DFT results

Task: estimate the HSE06-D3(BJ)//r2SCAN+rVV10 result for the etch step (*N)2(*NH)SiF + HF(g) → (*N)2SiF2···*NH2 (HF adding across the Si-N back bond (to *NH), with a neighbouring group of the surface as the proton's relay) on β-Si3N4(0001) (OH: 6.0 nm⁻², NH: 6.0 nm⁻²) (1.50 nm² cell) (remark: not checked against measurements; the surface is metastable, as it has a lower form).
Answer: adsorption energy before reaction (negative if bound) -0.56 eV

Q: What does rev-vdW-DF2//r2SCAN+rVV10 give for the reaction O-WF5* + H2S → O-WF4(SH)* + HF (co-reactant's ligand exchange; following O-H* + WF6 → O-WF5* + HF; the grafted W is bonded to one O of the surface) on α-cristobalite SiO2(101) at a hydroxyl coverage of 4.9 nm⁻² (one OH per silanol Si) (1.63 nm² cell) (remark: not checked against measurements)?
A: The adsorption energy before reaction (negative if bound) is -0.39 eV, the reaction energy (from the separated reactants to the separated products) is 0.59 eV, the reaction energy (from the separated reactants to the separated products, at the best site found) is 0.48 eV, the reaction energy (from the separated reactants to the adsorbed products, before desorption) is 0.15 eV and the desorption energy of the gaseous product is 0.44 eV.

Q: What does RPBE//r2SCAN+rVV10 give for the etch step (*Ge)GeF3 + H2O(g) → *GeH + GeF3(OH)(g) (H2O breaking the last Ge-Ge back bond; once the site has reacted with 2 F2) on fluorine-passivated Ge(100)-2×1 surface with one fluorine atom on each dimer atom (1.28 nm² cell) (remark: not checked against measurements)?
A: The adsorption energy before reaction (negative if bound) is -0.38 eV.

Q: What does r2SCAN+rVV10 give for the reaction HfCp(NMe2)3 → Hf(C5H5)(NMe2)2* + NMe2* (dissociative adsorption) on bare Si(100) surface with buckled (asymmetric) dimers ordered p(2×2) (1.18 nm² cell) (remark: not checked against measurements)?
A: The adsorption energy before reaction (negative if bound) is -2.12 eV.